Calculated properties

Crystal & Symmetry & Method & States at Fermi level with spin-orbit coupling [per eV per atom] & Cohesive energy with spin-orbit coupling [eV/atom] \\
\hline
Os₂Zr₄N & Fd3̄m, #227 & r2SCAN meta-GGA & 0.41 & 7.02 \\